Computed values

formula, case, functional, remark, thermodynamic charge-state transition energy (+2/+1) measured from the valence band top of 4H-SiC [eV]
"a C dangling bond (backed by three Si, a C adatom over a second-layer C) with added F near the interface of nitrided SiO2 on the polar faces of 4H-SiC", "0.4 Å into the amorphous SiO2 from interface 1, the Si face, (0001), of 4H-SiC against nitrided SiO2", HISS, one site in one model; a metastable level in HSE06; a lower structure may be missing; the same calculation in HSE06 missed its lab check, 1.38